Simulation summary

crystal, space group, system, functional, remark, result
LiThNSe, R-3m, -, MGGAC, -, mean electron mass 0.64 electron masses
Hf₂N₂S, P-3m1, pressure: 4 GPa, DFT (LDA), -, calculated band gap 0.75 eV
InAlPSb, Pmm2, at the lattice parameters of InGaPSb, PET-OMAD-S (machine-learned potential), without LO-TO splitting, top optical phonon 386 cm⁻¹
Ti₂CuSn, P4/mmm, -, DFT-PBEsol, -, bulk modulus 130 GPa